Computed values

At the BEEF-vdW level, neutral antisite niobium on the iron sublattice (NbFe) in tetragonal NbFe2Pd (space group P4/mmm) (32-site supercell, all Δμ = 0 relative to the elemental phases) (remark: doubtful: it includes the strain energy of another functional's geometry) shows a defect formation energy of 1.1 eV.